1. ordered In0.75Ga0.25P0.25Sb0.5As0.25 in Pmm2, No. 25, uniaxial [001] strain of -3%: DFT-PBEsol a-axis lattice constant 4.382 angstrom, b-axis lattice constant 8.815 angstrom, lattice constant c 5.974 angstrom, ρ 5.495 g/cm^3, nearest-neighbor distance averaged over all atoms 2.573 angstrom, minimum first-shell coordination distance d_min of Ga 2.537 angstrom
2. YHf2Zr in Pmm2, No. 25, uniaxial [001] strain of +3.6%: DFT-PBEsol a-axis lattice constant 3.224 angstrom, b-axis lattice constant 5.082 angstrom, lattice constant c 5.870 angstrom, ρ 9.275 g/cm^3, nearest-neighbor distance averaged over all atoms 3.141 angstrom, minimum first-shell coordination distance d_min of Hf 3.098 angstrom
3. LiSr3NbO6 in R-3c, No. 167: DFT-PBE a-axis lattice constant 9.873 angstrom, lattice constant c 11.25 angstrom, ρ 4.811 g/cm^3, nearest-neighbor distance averaged over all atoms 2.167 angstrom
4. Ge4SSeTe2 in Pm, -0.8% biaxial strain in the (001) plane: r²SCAN+rVV10 a-axis lattice constant 4.602 angstrom, b-axis lattice constant 3.896 angstrom, lattice constant c 11.20 angstrom, ρ 5.430 g/cm^3, nearest-neighbor distance averaged over all atoms 2.589 angstrom, minimum first-shell coordination distance d_min of Te 2.717 angstrom